DFT results

formula, system, theory, remark, "log10 of the surface reaction rate constant relative to the adsorbed state, k in s⁻¹, T = 250 °C"
a-SiO2 slab with 4.1 surface OH per nm², "reaction O-[C4H12NSi]* + HfCp(NMe2)3 → O-Hf(C5H5)(NMe2)2* + [C4H12NSi]NMe2 (HfCp(NMe2)3 = (cyclopentadienyl)tris(dimethylamido)hafnium) at a full inhibitor layer of bis(dimethylamino)dimethylsilane (bound by SiMe2(NMe2)2 + H* → SiC4H12N* + C2H7N; 2.1 per nm²), less one molecule per cell,, 1.45 nm² slab cell, gas phase at 10 Pa", transition-state theory on optB88-vdW//r2SCAN+rVV10, not checked against measurements; one patch of a glass that a learned potential made; the reference layer relaxed to a lower form; the slab has a lower form; with estimated vibrations, -8.7